Simulation summary

* the reaction Rh(Me-amd)(CO)2* + H* → Rh(CO)2* + HMe-amd* on Rh(111) precovered with 10.2 H per nm², 1.57 nm² cell, HMe-amd: N,N'-dimethylacetamidine, Me-amd: N,N'-dimethylacetamidinate: harmonic transition-state theory on RPBE//rev-vdW-DF2 (remark: a ligand is bound by another atom than usual; the barrier may be far too high, as the path may not begin at the reactant's lowest pose; DFT didn't follow the whole path; may be too fast, as any rise to the separated fragments isn't counted) log10 of the forward rate constant in s⁻¹ at 200 °C, per site at unit coverages 5.5, log10 of the forward rate constant in s⁻¹ at 300 °C, per site at unit coverages 7.0, log10 of the forward rate constant in s⁻¹ at 400 °C, per site at unit coverages 8.1
* the reaction MoCp2Cl2* → Mo(cyclo[CCHCHCHCH])CpCl2* + H* on Mo(110) precovered with 14.3 Zn per nm², 1.75 nm² cell: harmonic transition-state theory on r2SCAN+rVV10//rev-vdW-DF2 (remark: the same calculation in rev-vdW-DF2 missed its lab check on clean surfaces' barriers; the barrier may be too high, as the path starts above the reactants' lowest state; may be too fast, as any rise to the separated fragments isn't counted) log10 kf(200 °C) in s⁻¹ 2.7, log10 kf(300 °C) in s⁻¹ 4.4, log10 kf(400 °C) in s⁻¹ 5.6, reactive sticking coefficient at 300 °C (log10) -0.2
* the reaction Ru(acac)2(CO)2* → Ru(CH3C(O)CHC(CH2)O)(acac)(CO)2* + H* on Ru(10-15) precovered with 5.9 Al per nm², 1.69 nm² cell, acac: acetylacetonate: harmonic transition-state theory on r2SCAN+rVV10//rev-vdW-DF2 (remark: the same calculation in rev-vdW-DF2 missed its lab check on clean surfaces' barriers; may be too fast, as any rise to the separated fragments isn't counted) log10 kf(200 °C) in s⁻¹ 7.3, log10 kf(300 °C) in s⁻¹ 8.1, log10 kf(400 °C) in s⁻¹ 8.8, reactive sticking coefficient at 300 °C (log10) 0.0